r²SCAN on HSE06 geometries predicts that Sb on Al's site in alpha-Al2O3 (space group R-3c) (charge -1, spin 1/2, about C3 symmetry) has a spin population summed over all Al atoms of 0.04 electrons, a spin population summed over all O atoms of 0.43 electrons and a spin population summed over all Sb atoms of 0.54 electrons.
r²SCAN on HSE06 geometries predicts that N on the Al site in AlN (charge state +3, total spin 1/2, point group approx. Cs) has a spin population summed over all Al atoms of 0.01 electrons and a spin population summed over all N atoms of 0.99 electrons.